Computed values

a single P adatom on Ru(10-10) by transition-state theory on RPBE with PBEsol's prefactor (remark: the same calculation in r2SCAN+rVV10 missed its lab check on barriers; the slab's magnetism may be an artefact) => rate constant k_hop(25 °C) per path, second easiest direction 1.1e-05 s⁻¹, rate constant k_hop(100 °C) per path, second easiest direction 0.038 s⁻¹, rate constant k_hop(250 °C) per path, second easiest direction 420 s⁻¹, rate constant k_hop(400 °C) per path, second easiest direction 73000 s⁻¹
isolated Pd atom on the clean (101) surface of anatase-phase TiO₂ by transition-state theory on r2SCAN+rVV10 (remark: this method missed its lab check on barriers) => rate constant k_hop(25 °C) per path, second easiest direction 440000 s⁻¹, rate constant k_hop(100 °C) per path, second easiest direction 1.3e+07 s⁻¹, rate constant k_hop(250 °C) per path, second easiest direction 6.2e+08 s⁻¹, rate constant k_hop(400 °C) per path, second easiest direction 5.3e+09 s⁻¹
a single In adatom on bare Si(100), with buckled dimers (p(2×2)) by transition-state theory on r2SCAN+rVV10 (remark: this method missed its lab check on barriers; may depend on the cell and k-mesh) => rate constant k_hop(25 °C) per path, second easiest direction 5.4e+06 s⁻¹, rate constant k_hop(100 °C) per path, second easiest direction 7.4e+07 s⁻¹, rate constant k_hop(250 °C) per path, second easiest direction 1.5e+09 s⁻¹, rate constant k_hop(400 °C) per path, second easiest direction 7.8e+09 s⁻¹
Ni adatom on W(211) by transition-state theory on r2SCAN+rVV10 with PBEsol's prefactor (remark: this method missed its lab check on barriers; the program warned about an electronic state; the slab's magnetism may be an artefact) => rate constant k_hop(25 °C) per path, second easiest direction 1.4e-09 s⁻¹, rate constant k_hop(100 °C) per path, second easiest direction 2.7e-05 s⁻¹, rate constant k_hop(250 °C) per path, second easiest direction 2.0 s⁻¹, rate constant k_hop(400 °C) per path, second easiest direction 980 s⁻¹